Calculated properties

Q: What does r2SCAN+rVV10 give for a GeI₂/CdI₂ heterobilayer?
A: The adhesion energy is 9.55 meV Å⁻², the separation between the two sheets is 3.84 Å and the dipole-induced potential step at the interface is 0.00517 eV.

Task: estimate the r2SCAN+rVV10 result for a PtTe₂/MoTeSe heterobilayer.
Answer: adhesion energy 16.2 meV Å⁻², separation between the two sheets 3.58 Å and dipole-induced potential step at the interface -0.0997 eV

Task: estimate the r2SCAN+rVV10 result for a TiNBr/PbFI heterobilayer.
Answer: adhesion energy 9.91 meV Å⁻², separation between the two sheets 3.63 Å and dipole-induced potential step at the interface 0.0590 eV

Task: estimate the r2SCAN+rVV10 result for a Mo₀.₅W₀.₅S₂/SnSb₂Te₄ heterobilayer.
Answer: adhesion energy 16.0 meV Å⁻², separation between the two sheets 3.50 Å and dipole-induced potential step at the interface 0.0917 eV

Task: estimate the r2SCAN+rVV10 result for PbO on Mo0.75W0.25Se2.
Answer: adhesion energy 13.6 meV Å⁻², separation between the two sheets 3.65 Å and dipole-induced potential step at the interface -0.205 eV

Task: estimate the r2SCAN+rVV10 result for WSe2 on Mo0.5W0.5Se2.
Answer: adhesion energy 17.5 meV Å⁻², separation between the two sheets 3.55 Å and dipole-induced potential step at the interface -0.0213 eV

Q: What does r2SCAN+rVV10 give for a HfSeS/antimonene heterobilayer?
A: The adhesion energy is 12.6 meV Å⁻², the separation between the two sheets is 3.50 Å and the dipole-induced potential step at the interface is 0.142 eV.

Task: estimate the r2SCAN+rVV10 result for a Mo₀.₂₅W₀.₇₅Te₂/WS₂ heterobilayer.
Answer: adhesion energy 17.6 meV Å⁻², separation between the two sheets 3.67 Å and dipole-induced potential step at the interface -0.0468 eV

Task: estimate the r2SCAN+rVV10 result for a WTeSe/ZrS₂ heterobilayer.
Answer: adhesion energy 15.9 meV Å⁻², separation between the two sheets 3.36 Å and dipole-induced potential step at the interface -0.146 eV

Task: estimate the r2SCAN+rVV10 result for SnSe2 on BiTeCl.
Answer: adhesion energy 10.2 meV Å⁻², separation between the two sheets 3.41 Å and dipole-induced potential step at the interface 0.0111 eV

Task: estimate the r2SCAN+rVV10 result for a CdI₂/HfSSe heterobilayer.
Answer: adhesion energy 11.4 meV Å⁻², separation between the two sheets 3.63 Å and dipole-induced potential step at the interface -0.0963 eV

Task: estimate the r2SCAN+rVV10 result for an In2Se3-tet/SnS heterobilayer.
Answer: adhesion energy 15.1 meV Å⁻², separation between the two sheets 3.40 Å and dipole-induced potential step at the interface -0.00476 eV

Task: estimate the r2SCAN+rVV10 result for a ZrSe₂/WTeS heterobilayer.
Answer: adhesion energy 15.6 meV Å⁻², separation between the two sheets 3.37 Å and dipole-induced potential step at the interface 0.0352 eV

Q: What does r2SCAN+rVV10 give for a ZrNCl/SnSe heterobilayer (remark: unreliable, as it has next to no gap)?
A: The adhesion energy is 14.6 meV Å⁻², the separation between the two sheets is 3.41 Å and the dipole-induced potential step at the interface is 0.246 eV.

Task: estimate the r2SCAN+rVV10 result for a WS₂/antimonene heterobilayer.
Answer: adhesion energy 13.6 meV Å⁻², separation between the two sheets 3.62 Å and dipole-induced potential step at the interface 0.0172 eV

Task: estimate the r2SCAN+rVV10 result for a GeI₂/In2Se3-up heterobilayer.
Answer: adhesion energy 11.4 meV Å⁻², separation between the two sheets 3.63 Å and dipole-induced potential step at the interface -0.138 eV

Q: What does r2SCAN+rVV10 give for a SrFI/GeH heterobilayer?
A: The adhesion energy is 6.74 meV Å⁻², the separation between the two sheets is 2.89 Å and the dipole-induced potential step at the interface is -0.0354 eV.

Q: What does r2SCAN+rVV10 give for a Mo₀.₅W₀.₅Te₂/PtSSe heterobilayer?
A: The adhesion energy is 15.8 meV Å⁻², the separation between the two sheets is 3.69 Å and the dipole-induced potential step at the interface is -0.0592 eV.

Task: estimate the r2SCAN+rVV10 result for a MoSTe/Bi₂Te₂S heterobilayer (remark: unreliable, as it has next to no gap).
Answer: adhesion energy 16.0 meV Å⁻², separation between the two sheets 3.83 Å and dipole-induced potential step at the interface -0.268 eV

Task: estimate the r2SCAN+rVV10 result for a MoS₂/WSe₂ heterobilayer.
Answer: adhesion energy 17.7 meV Å⁻², separation between the two sheets 3.48 Å and dipole-induced potential step at the interface 0.0521 eV

Q: What does r2SCAN+rVV10 give for a PtSSe/ZrSe₂ heterobilayer?
A: The adhesion energy is 14.6 meV Å⁻², the separation between the two sheets is 3.43 Å and the dipole-induced potential step at the interface is -0.0833 eV.

Q: What does r2SCAN+rVV10 give for a HfNCl/SnS₂ heterobilayer?
A: The adhesion energy is 12.6 meV Å⁻², the separation between the two sheets is 3.37 Å and the dipole-induced potential step at the interface is -0.0580 eV.

Q: What does r2SCAN+rVV10 give for a PbO/BiITe heterobilayer?
A: The adhesion energy is 11.1 meV Å⁻², the separation between the two sheets is 3.74 Å and the dipole-induced potential step at the interface is -0.160 eV.

Task: estimate the r2SCAN+rVV10 result for GeSe on phosphorene.
Answer: adhesion energy 20.9 meV Å⁻², separation between the two sheets 3.34 Å and dipole-induced potential step at the interface -0.0465 eV